Computed values

We ran PBEsol on the (110) surface of Mg4AgIn5 [P4/mmm] (6.8 Å film) and found that its surface energy is 0.7 J/m².
We ran LDA on the (100) facet of Ba3Pd4Zn4 [I-43m, No. 217] (7.9 Å film) (remark: doubtful: it includes the strain energy of another functional's geometry) and found that its surface energy is 1.0 J/m².
We ran HSE06 on the (11-20) facet of TiNbMo2N4 [P-6m2, No. 187] (7.1 Å film) (remark: doubtful: it includes the strain energy of another functional's geometry) and found that its surface energy is 2.7 J/m².
We ran r²SCAN+SOC on the (10-10) surface of Li3YAs2 [P-3m1] (10.9 Å film) and found that its surface energy is 1.2 J/m².